{"formula": "GeSi3", "sg": "C2/m", "case": "Ga substituting for Ge, 1 in 8", "xc": "PBEsol", "lattice parameter along the a axis [Å]": 12.90, "b-axis length [Å]": 3.882, "c-axis lattice parameter [Å]": 6.741, "ΔV_atom/V_atom [%]": 0.121}
{"formula": "SnSiGe2", "sg": "C2/m", "case": "(001) surface, 7.1 Å film, hydrogen-capped", "xc": "PBE", "ionization potential (IP) [eV]": 4.72}
{"formula": "ordered Mo₀.₅W₀.₅O₃", "sg": "P4mm, #99", "case": "neutral oxygen self-interstitial, 32 atoms per supercell", "xc": "HSE06@PBE", "theoretical widest gap in the density of states around EF [eV]": 2.330, "theoretical energy gap between occupied and unoccupied states [eV]": 2.330, "total spin magnetic moment of the cell [μ_B]": 2, "max. atomic spin moment ms [μ_B]": 1.049}
{"formula": "(101̄0) hexagonal nickel selenide surface", "case": "film 12.5 angstroms in thickness", "xc": "LDA", "average nearest-neighbour interatomic distance [Å]": 2.408, "distance between the top and bottom atomic planes of the slab [Å]": 11.34, "minimum interatomic distance [Å]": 2.391}
{"formula": "(100) Cs2 I6 Pd1 surface", "sg": "I4/mmm, #139", "case": "film 18.5 angstroms in thickness", "xc": "PBE", "theoretical lowest direct bandgap [eV]": 0.485}
{"formula": "monoclinic hafnia", "case": "nitrogen-on-oxygen substitution (3-fold site), 6.25% N doping", "lab value": "undoped HfO2 (monoclinic, P21/c): band gap 6.0 eV (approximate)", "xc": "HSE06@PBE", "theoretical widest gap in the density of states around EF [eV]": 2.732, "theoretical energy gap between occupied and unoccupied states [eV]": 2.196, "total spin magnetic moment of the cell [μ_B]": 1, "max. atomic spin moment ms [μ_B]": 0.253}
{"formula": "In1 Na5 S2 Se2", "sg": "P2₁, #4", "xc": "PBEsol", "average bond length from S to its 6 closest atoms [Å]": 2.782, "average bond length from Se to its 6 closest atoms [Å]": 2.882}
{"formula": "beta-silicon nitride", "sg": "P6₃/m, #176", "case": "neutral nitrogen vacancy (site 1 of 2), N-rich limit, 42-atom supercell", "xc": "PET-OMat-S (machine-learned potential)", "defect formation energy [eV]": 4.64}